First-principles data

At the WC level, ordered PbSe0.5S0.5 [P4/mmm] (remark: doubtful: it includes the strain energy of another functional's geometry) shows a mixing enthalpy with respect to Fm-3m PbSe and Fm-3m PbS of 13.04 meV atom⁻¹.